HfAuZnIn (F-43m)
functional: PET-OMAD-S (machine-learned potential)
elastic constant C11: 110.3 GPa
elastic constant C12: 122.5 GPa
elastic constant C44: 39.59 GPa